Hf$_{2}$Ag in I4/mmm, using the Ti$_{2}$Ag cell parameters / r²SCAN / density of states within about 0.2 eV of the Fermi level 0.558 states/eV per atom / mean Fermi velocity 4.799 10⁵ m/s / Drude plasma energy (mean over directions) 5.000 eV / Drude plasma energy (in the basal plane) 4.663 eV / Drude plasma energy (along c) 5.612 eV / resistivity times mean free path, ρλ (mean over directions) 12.07 10⁻¹⁶ Ω m²
Ca$_{2}$Co$_{3}$Au in R$\bar{3}$m, -1% equibiaxial strain in (10$\bar{1}$0) / PBEsol (remark: without LO-TO splitting) / highest zone-center phonon frequency 247 cm⁻¹